Calculated properties

Formula & Space group & System & Theory & Remark & Result \\
\hline
LuScIn$_4$S$_8$ & C2/m & - & PBEsol & - & heat of formation -1.02 eV/atom \\
YbNi4Zn & F-43m & - & HSEsol & doubtful & average volume per atom 13.1 Å3/atom \\
CaMg$_2$Sb$_2$O$_8$ & P$\bar{3}$ & - & HSE06 & - & calculated lowest direct bandgap 4.244 eV; modulus of rigidity (Hill average) 22.77 GPa; Hill-averaged Young's modulus 61.86 GPa; elastic modulus C$_{11}$ 127.0 GPa; elastic modulus C$_{12}$ 63.54 GPa; elastic modulus C$_{13}$ 43.22 GPa \\
In$_2$GaTe$_2$Se & P$\bar{3}$m1 & ε$_{biax}$ = +1.5% in the (11$\bar{2}$0) plane & SevenNet-0 (machine-learned potential) & - & strain energy per atom 2.297 meV/atom; mean biaxial stress (tension positive) 0.777 GPa \\
Al$_3$BP$_3$As & Pmm2 & - & GFN1-xTB (tight binding) & - & average volume per atom 18.9 Å3/atom \\
LaBi$_4$AgS$_8$ & R3m & - & WC & doubtful: it includes the strain energy of another functional's geometry & heat of formation -0.62 eV/atom \\
LiSrP & P63/mmc & on the lattice of LiSrAs & r2SCAN & - & median energy of optical transitions 4.129 eV \\
RaCu2Cl6 & Immm & - & HSE06 & doubtful: it relaxed to a cell whose proportions differ from the given one's by over 8% & average volume per atom 25.9 Å3/atom \\